First-principles data

We ran RPBE on r2SCAN geometries on Os migration by the vacancy mechanism in Mo3Si (Pm-3n) (on Mo's site, paired with a vacancy of Mo) (remark: the same calculation in r2SCAN missed its lab check; an upper bound) and found that its diffusion activation energy at constant vacancy concentration is 2.33 eV. We ran PBEsol on r2SCAN geometries on vacancy-mediated migration of nickel in zirconium carbide (#225) (on the C sublattice, in a pair with one C vacancy) (remark: the same calculation in r2SCAN missed its lab check) and found that its diffusion activation energy at constant vacancy concentration is 2.42 eV. We ran r²SCAN on vacancy-mediated migration of bismuth in niobium monocarbide (#225) (on the Nb sublattice, in a pair with one Nb vacancy) (remark: this method missed its lab check; an upper bound) and found that its diffusion activation energy at constant vacancy concentration is 3.49 eV. We ran r²SCAN on vacancy-mediated migration of indium in hafnium carbide (#225) (on the Hf sublattice, in a pair with one Hf vacancy) (remark: this method missed its lab check; a lower resting form isn't counted; a lower path may be missing) and found that its diffusion activation energy at constant vacancy concentration is 3.60 eV. When vacancy-mediated migration of hafnium in tantalum diboride (#191) (on the Ta sublattice, in a pair with one Ta vacancy) is calculated with RPBE on r2SCAN geometries (remark: the same calculation in r2SCAN missed its lab check), the diffusion activation energy at constant vacancy concentration is 6.18 eV. When vacancy-mediated migration of indium in dimolybdenum carbide (#60) (on the Mo site, paired with a V_Mo, axes a < c < b) is calculated with PBEsol on r2SCAN geometries (remark: the same calculation in r2SCAN missed its lab check), the diffusion activation energy at constant vacancy concentration is 2.58 eV. We ran optB86b-vdW on r2SCAN geometries on vacancy-mediated migration of iridium in nickel disilicide (#225) (on the Ni sublattice, in a pair with one Ni vacancy) (remark: the same calculation in r2SCAN missed its lab check; an upper bound) and found that its diffusion activation energy at constant vacancy concentration is 4.04 eV. We ran optB86b-vdW on r2SCAN geometries on V migration by the vacancy mechanism in Ti3SiC2 (P63/mmc) (on Si's site, paired with a vacancy of Si) (remark: the same calculation in r2SCAN missed its lab check) and found that its diffusion activation energy at constant vacancy concentration is 0.93 eV. When vacancy-mediated migration of scandium in AlMo3 (#223) (on the Mo sublattice, in a pair with one Mo vacancy) is calculated with PBEsol on r2SCAN geometries (remark: the same calculation in r2SCAN missed its lab check; an upper bound), the diffusion activation energy at constant vacancy concentration is 3.19 eV. When vacancy-mediated migration of zinc in titanium diboride (#191) (on the Ti sublattice, in a pair with one Ti vacancy) is calculated with PBEsol on r2SCAN geometries (remark: the same calculation in r2SCAN missed its lab check; may not be converged with the cell's size; an upper bound), the diffusion activation energy at constant vacancy concentration is 5.28 eV. When Au migration by the vacancy mechanism in VN (P-6m2) (on N's site, paired with a vacancy of N) is calculated with PBEsol on r2SCAN geometries (remark: the same calculation in r2SCAN missed its lab check; an upper bound), the diffusion activation energy at constant vacancy concentration is 2.53 eV. We ran RPBE on r2SCAN geometries on vacancy-mediated migration of silver in iridium monosilicide (#62) (substitutional on the Ir site, paired with an Ir vacancy, b < a < c setting) (remark: the same calculation in r2SCAN missed its lab check; an upper bound) and found that its diffusion activation energy at constant vacancy concentration is 2.87 eV. When vacancy-mediated migration of nickel in Nb4N3 (#139) (on the Nb sublattice, in a pair with one Nb vacancy) is calculated with RPBE on r2SCAN geometries (remark: the same calculation in r2SCAN missed its lab check; a lower path may be missing), the diffusion activation energy at constant vacancy concentration is 2.73 eV. We ran RPBE on r2SCAN geometries on vacancy-mediated migration of iron in TiRu (#221) (on the Ru sublattice, in a pair with one Ru vacancy) (remark: the same calculation in r2SCAN missed its lab check; an upper bound) and found that its diffusion activation energy at constant vacancy concentration is 3.89 eV. When vacancy-mediated migration of cadmium in nickel monoaluminide (#221) (on the Ni sublattice, in a pair with one Ni vacancy) is calculated with PBEsol on r2SCAN geometries (remark: the same calculation in r2SCAN missed its lab check; an upper bound), the diffusion activation energy at constant vacancy concentration is 2.53 eV. We ran optB86b-vdW on r2SCAN geometries on vacancy-mediated migration of platinum in niobium diboride (#191) (on the Nb sublattice, in a pair with one Nb vacancy) (remark: the same calculation in r2SCAN missed its lab check) and found that its diffusion activation energy at constant vacancy concentration is 4.44 eV. We ran optB86b-vdW on r2SCAN geometries on vacancy-mediated migration of tungsten in Al3Ru2 (#139) (on the Ru sublattice, in a pair with one Ru vacancy) (remark: the same calculation in r2SCAN missed its lab check; an upper bound) and found that its diffusion activation energy at constant vacancy concentration is 2.88 eV. We ran r²SCAN on vacancy-mediated migration of iron in titanium disilicide (#63) (on the Ti site, paired with a V_Ti, axes a < c < b) (remark: this method missed its lab check; an upper bound) and found that its diffusion activation energy at constant vacancy concentration is 4.17 eV. When vacancy-mediated migration of chromium in AlSc (#221) (on the Sc sublattice, in a pair with one Sc vacancy) is calculated with r²SCAN (remark: this method missed its lab check; the whole cell distorts, so it may depend on the cell's size; an upper bound), the diffusion activation energy at constant vacancy concentration is 1.56 eV. When vacancy-mediated migration of bismuth in molybdenum monocarbide (#187) (on the C sublattice, in a pair with one C vacancy) is calculated with optB86b-vdW on r2SCAN geometries (remark: the same calculation in r2SCAN missed its lab check), the diffusion activation energy at constant vacancy concentration is 3.17 eV. When vacancy-mediated migration of scandium in ruthenium monosilicide (#221) (on the Si sublattice, in a pair with one Si vacancy) is calculated with RPBE on r2SCAN geometries (remark: the same calculation in r2SCAN missed its lab check), the diffusion activation energy at constant vacancy concentration is 3.06 eV. When vacancy-mediated migration of tin in Al3Ni2 (#164) (Sn substituting for Ni together with an Ni vacancy as the initial state, whose lowest-energy solute-vacancy complex places Sn on an Al site) is calculated with r²SCAN (remark: this method missed its lab check; an upper bound), the diffusion activation energy at constant vacancy concentration is 1.51 eV.